Simulation summary

Formula, Symmetry, Case, Method, Volume [Å³/atom]
In4NP2As, P-4m2, -, AM05, 23
LiSi2Sb3, Imm2, -, HISS, 27
Zn5MgO6, P3m1, -, PBEsol, 12
SnSi3, Cmcm, "biaxial ε∥ = -3%, (001) plane", r2SCAN, 23
GaAl2InAs2Sb2, Pm, -, r2SCAN, 27
Ca2TeH2, I4/mmm, -, PBEsol, 18
InAgTeSe, I2_12_12_1, -, OFR2, 30
LaYCu2Ga2, P-3m1, -, vdW-DF2, 23